{"formula": "NbTiSr2O6", "sg": "Fm-3m", "xc": "LAK", "DOS within ~0.2 eV of E_F [states/eV per atom]": 0.219}